DFT results

Calculations on an O atom (bonded to 3 Ga; 2.54 Å from the defect) at an O vacancy (charge +2; the missing O was bonded to 2 Ga and 1 Zn; nearest metals Ga at 2.1 Å, Ga at 2.5 Å, Zn at 2.6 Å, Ga at 2.9 Å and Ga at 3.3 Å) in Ga-Zn-O in the amorphous phase (Ga:Zn at. ratio 5:1) with r²SCAN (remark: not checked against measurements; a learned potential made the glass; includes a lasting rearrangement of the glass; without the cell's charged background, about 0.2 eV higher per unit of positive charge; with the core hole its sign may differ) yield an initial-state O 1s core-level shift (CLS) from the mean O binding energy in the defect-free film of 0.47 eV and a ΔE_B(O 1s, initial state) with respect to the same site in the defect-free cell of 0.07 eV. Calculations on an O atom (neighbours Zn at 2.00 Å (which has 4 O), In at 2.03 Å (5 O), In at 2.23 Å (6 O), In at 2.39 Å (6 O); 2.11 Å from the defect) at an O vacancy (charge +2; the missing O was bonded to 4 In; nearest metals In at 1.8 Å, In at 2.4 Å, In at 2.9 Å, In at 3.0 Å and Zn at 3.2 Å) in In-Zn-O in the amorphous phase (In:Zn at. ratio 5:1) with r²SCAN (remark: not checked against measurements; a learned potential made the glass; without the cell's charged background, about 0.2 eV higher per unit of positive charge; with the core hole its sign may differ) yield an initial-state O 1s core-level shift (CLS) from the mean O binding energy in the defect-free film of 0.36 eV and a ΔE_B(O 1s, initial state) with respect to the same site in the defect-free cell of 0.66 eV. Calculations on an O atom (bonded to 4 Zn; 2.90 Å from the defect) at interstitial H (charge -1; as a hydroxyl; nearest metals Zn at 2.2 Å, Zn at 2.3 Å, Zn at 2.3 Å, Zn at 2.4 Å and Zn at 2.5 Å) in Ga-Zn-O in the amorphous phase (Ga:Zn at. ratio 1:5) with r²SCAN (remark: not checked against measurements; a learned potential made the glass; it may ionize in a larger cell; metals trap two of the electrons, and in HSE06 such forms are almost never as stable as charge +1; without the cell's charged background, about 0.2 eV higher per unit of positive charge; with the core hole its sign may differ) yield an initial-state O 1s core-level shift (CLS) from the mean O binding energy in the defect-free film of -0.54 eV and a ΔE_B(O 1s, initial state) with respect to the same site in the defect-free cell of -0.30 eV. Calculations on an O atom (bonded to 3 Ga; 3.05 Å from the defect) at an O vacancy with one H 3.4 Å away (charge +1; as H on metal; the missing O was bonded to 1 In and 3 Ga; the metals nearest to the vacant site are Ga at 1.8 Å, Ga at 2.0 Å, Ga at 2.2 Å, In at 2.7 Å and Ga at 3.3 Å) in In-Ga-O in the amorphous phase (In:Ga at. ratio 1:2) with r²SCAN (remark: not checked against measurements; a learned potential made the glass; without the cell's charged background, about 0.2 eV higher per unit of positive charge; with the core hole its sign may differ) yield an initial-state O 1s core-level shift (CLS) from the mean O binding energy in the defect-free film of 0.15 eV and a ΔE_B(O 1s, initial state) with respect to the same site in the defect-free cell of 0.11 eV. Calculations on an O atom (neighbours Zn at 2.06 Å (which has 3 O), In at 2.12 Å (5 O), In at 2.17 Å (5 O), In at 2.33 Å (6 O); 2.72 Å from the defect) at an O vacancy (charge 0; the missing O was bonded to 1 In and 3 Zn; nearest metals Zn at 1.6 Å, Zn at 1.8 Å, Zn at 1.8 Å, In at 2.6 Å and Zn at 3.1 Å) in In-Zn-O in the amorphous phase (In:Zn at. ratio 1:3) with r²SCAN (remark: not checked against measurements; a learned potential made the glass; with the core hole its sign may differ) yield an initial-state O 1s core-level shift (CLS) from the mean O binding energy in the defect-free film of 0.17 eV and a ΔE_B(O 1s, initial state) with respect to the same site in the defect-free cell of 0.15 eV. With r²SCAN, we obtain for an O atom (bonded to 3 Ga; 2.63 Å from the defect) at an O vacancy holding one H (charge -1; as H on metal; the missing O was bonded to 1 In and 2 Ga; nearest metals Ga at 1.8 Å, In at 2.1 Å, Ga at 2.1 Å, Ga at 3.4 Å and Ga at 3.6 Å) in In-Ga-O in the amorphous phase (In:Ga at. ratio 1:5) (remark: not checked against measurements; a learned potential made the glass; metals trap two of the electrons, and in HSE06 such forms are almost never as stable as charge +1; without the cell's charged background, about 0.2 eV higher per unit of positive charge; with the core hole its sign may differ) an initial-state O 1s core-level shift (CLS) from the mean O binding energy in the defect-free film of -0.46 eV and a ΔE_B(O 1s, initial state) with respect to the same site in the defect-free cell of 0.21 eV. Calculations on an O atom (bonded to 2 Ga and 1 Zn; 2.88 Å from the defect) at interstitial H (charge -1; as H on metal; nearest metals Ga at 1.6 Å, Ga at 2.7 Å, Zn at 2.8 Å, Zn at 3.0 Å and Ga at 3.0 Å) in Ga-Zn-O in the amorphous phase (Ga:Zn at. ratio 2:1) with r²SCAN (remark: not checked against measurements; a learned potential made the glass; usually not the lowest form at this charge; includes a lasting rearrangement of the glass; without the cell's charged background, about 0.2 eV higher per unit of positive charge; with the core hole its sign may differ) yield an initial-state O 1s core-level shift (CLS) from the mean O binding energy in the defect-free film of -0.30 eV and a ΔE_B(O 1s, initial state) with respect to the same site in the defect-free cell of 0.11 eV. With r²SCAN, we obtain for an O atom (bonded to 3 Ga; 3.09 Å from the defect) at interstitial H (charge -1; as H on metal; nearest metals Zn at 1.6 Å, Zn at 1.7 Å, Ga at 2.7 Å, Zn at 3.0 Å and Ga at 3.5 Å) in amorphous Ga-Zn oxide (Ga:Zn = 1:2) (remark: not checked against measurements; a learned potential made the glass; usually not the lowest form at this charge; includes a lasting rearrangement of the glass; without the cell's charged background, about 0.2 eV higher per unit of positive charge; with the core hole its sign may differ) an initial-state O 1s core-level shift (CLS) from the mean O binding energy in the defect-free film of 0.66 eV and a ΔE_B(O 1s, initial state) with respect to the same site in the defect-free cell of -0.21 eV. With r²SCAN, we obtain for an O atom (bonded to 1 Ga and 3 Zn; 3.59 Å from the defect) at an O vacancy (charge 0; the missing O was bonded to 2 Ga and 1 Zn; nearest metals Ga at 1.7 Å, Zn at 1.9 Å, Ga at 2.9 Å, Ga at 3.0 Å and Ga at 3.6 Å) in Ga-Zn-O in the amorphous phase (Ga:Zn at. ratio 1:1) (remark: not checked against measurements; a learned potential made the glass; includes a lasting rearrangement of the glass; with the core hole its sign may differ) an initial-state O 1s core-level shift (CLS) from the mean O binding energy in the defect-free film of 0.78 eV and a ΔE_B(O 1s, initial state) with respect to the same site in the defect-free cell of 0.18 eV. With r²SCAN, we obtain for an O atom (bonded to 1 In, 1 Ga and 1 Zn; 2.65 Å from the defect) at an O vacancy holding two H (charge 0; as two H on metals; the missing O was bonded to 1 In, 1 Ga and 1 Zn; nearest metals Zn at 2.1 Å, Ga at 2.2 Å, In at 2.6 Å, Ga at 2.8 Å and Zn at 3.1 Å) in non-crystalline In–Ga–Zn oxide with [In]:[Ga]:[Zn] = 1:4:1 (remark: not checked against measurements; a learned potential made the glass; with the core hole its sign may differ) an initial-state O 1s core-level shift (CLS) from the mean O binding energy in the defect-free film of -0.39 eV and a ΔE_B(O 1s, initial state) with respect to the same site in the defect-free cell of -0.11 eV. With r²SCAN, we obtain for an O atom (bonded to 2 In and 2 Zn; 2.72 Å from the defect) at an O vacancy (charge +2; the missing O was bonded to 3 In; nearest metals In at 2.4 Å, In at 2.5 Å, Zn at 2.8 Å, In at 3.2 Å and In at 3.4 Å) in amorphous In-Zn oxide (In:Zn = 2:1) (remark: not checked against measurements; a learned potential made the glass; without the cell's charged background, about 0.2 eV higher per unit of positive charge; with the core hole its sign may differ) an initial-state O 1s core-level shift (CLS) from the mean O binding energy in the defect-free film of 0.31 eV and a ΔE_B(O 1s, initial state) with respect to the same site in the defect-free cell of 0.36 eV. With r²SCAN, we obtain for an O atom (neighbours Zn at 1.98 Å (which has 4 O), Zn at 2.01 Å (4 O), Zn at 2.02 Å (4 O), Zn at 2.14 Å (4 O), Zn at 2.24 Å (4 O); 2.37 Å from the defect) at an O vacancy (charge +2; the missing O was bonded to 4 Zn; nearest metals Zn at 1.7 Å, Zn at 2.4 Å, Zn at 2.7 Å, Zn at 2.9 Å and In at 3.1 Å) in amorphous In-Zn oxide (In:Zn = 1:5) (remark: not checked against measurements; a learned potential made the glass; includes a lasting rearrangement of the glass; without the cell's charged background, about 0.2 eV higher per unit of positive charge; with the core hole its sign may differ) an initial-state O 1s core-level shift (CLS) from the mean O binding energy in the defect-free film of 0.62 eV and a ΔE_B(O 1s, initial state) with respect to the same site in the defect-free cell of 0.75 eV.